Calculated properties

Within HSE, polar orthorhombic (Pca21) HfO2 with N on 9.38% of the anion sites and compensating vacancies on 4.69% of the O sites (fully relaxed Hf32O55N6 supercell) (remark: not checked against measurements; the polar phase is strongly distorted) is found to have a mean high-frequency relative permittivity of 4.63.
Within LDA, monoclinic (P21/c) ZrO2 with Ga on 12.5% of cation sites and F on 6.25% of anion sites (fully relaxed, single Zr28Ga4O60F4 SQS) (remark: not checked against measurements) is found to have a mean high-frequency relative permittivity of 5.04.
Ti-doped m-HfO2 (P21/c), 37.5 cat% Ti (fully relaxed, single Hf20Ti12O64 SQS) was studied in GGA-PBEsol (remark: not checked against measurements), where its mean high-frequency relative permittivity equals 5.82.
Within r2SCAN+rVV10, chromium-doped HfO2, monoclinic P21/c polymorph, 18.8% cation-site substitution, 4.69% of O sites vacant as compensation (fully relaxed, single Hf26Cr6O61 SQS) (remark: not checked against measurements) is found to have a mean high-frequency relative permittivity of 4.70.
indium-doped tetragonal ZrO2 (space group P42/nmc) with In on 6.25% of its cation sites and compensating vacancies on 1.56% of its O sites (εxx = εyy = +2% referred to the polar phase's (111) plane, this phase's own lowest-energy orientation, one SQS realization, Zr30In2O63) was studied in r2SCAN+rVV10 (remark: not checked against measurements; the tetragonal cell is distorted, and is tetragonal only on average), where its mean high-frequency relative permittivity equals 4.98.
m-HfO2 (P21/c) with 25 cat.% Zr filling consecutive cation layers one by one along the polar phase's a axis (fully relaxed Hf24Zr8O64 supercell) was studied in r2SCAN+rVV10 (remark: not checked against measurements), where its mean high-frequency relative permittivity equals 4.66.
Within LDA, aluminum-doped tetragonal Hf0.5Zr0.5O2 (space group P42/nmc) with Al on 6.25% of its cation sites and compensating vacancies on 1.56% of its O sites (εxx = εyy = -3% referred to the polar phase's (001) plane, this phase's own lowest-energy orientation, one SQS realization, Hf15Zr15Al2O63) (remark: not checked against measurements) is found to have a mean high-frequency relative permittivity of 5.26.
tetragonal P42/nmc HfO2 with Ce substituting 12.5% of the cations (fully relaxed, single Hf28Ce4O64 SQS) was studied in GGA-PBEsol (remark: not checked against measurements; the tetragonal cell is distorted, and is tetragonal only on average), where its mean high-frequency relative permittivity equals 5.56.
tetragonal (P42/nmc) Hf0.5Zr0.5O2 with Sb on 6.25% of the cation sites and compensating vacancies on 1.56% of the O sites (stress-free, one quasi-random Hf15Zr15Sb2O63 cell) was studied in GGA-PBEsol (remark: not checked against measurements; the tetragonal cell is distorted, and is tetragonal only on average), where its mean high-frequency relative permittivity equals 5.46.
orthorhombic Pca2_1 HfO2:Ce with Ce on 12.5% of cation sites and the dopants put into adjacent cation planes in turn, the planes normal to the polar phase's c axis (fully relaxed Hf28Ce4O64 supercell) was studied in r²SCAN (remark: not checked against measurements), where its mean high-frequency relative permittivity equals 5.00.
Within HSE, tetragonal (P42/nmc) HfO2 with Y on 3.12% of the cation sites, Sc on 3.12% of the cation sites and compensating vacancies on 1.56% of the O sites (stress-free, one quasi-random Hf30YScO63 cell) (remark: not checked against measurements; the tetragonal cell is distorted, and is tetragonal only on average) is found to have a mean high-frequency relative permittivity of 4.36.
the polar Pca2₁ phase of Hf0.5Zr0.5O2 with 12.5 cat.% Sc and 12.5 cat.% Nb (fully relaxed, single Hf12Zr12Sc4Nb4O64 SQS) was studied in HSE (remark: not checked against measurements), where its mean high-frequency relative permittivity equals 4.68.